At the r2SCAN on HSE06 geometries level, Ag_{Ga} in monoclinic Ga₂O₃ (charge 0, spin 1, on the Ga site with 6 O at a mean 2.00 Å, about Cs symmetry, nucleus: Ga with 6 O at 1.93 to 2.09 Å, 3.13 Å from the atom with the most spin, mean of 2 alike) shows a C_Q(⁶⁹Ga) of 12.0 MHz and a ∫(ρ↑ − ρ↓) dV over the atom's Voronoi cell of -0.003 electrons.
According to r2SCAN on HSE06 geometries, the Ca_{Ga}–Be_{Ga} pair in wurtzite GaN [No. 186] (charge -1, spin 1/2, about C1 symmetry, nucleus: Ga with 4 N at 1.92 to 1.96 Å, 1.96 Å from the atom with the most spin) (remark: the sign means little, as η is near 1) has a C_Q(⁶⁹Ga) of -12.0 MHz.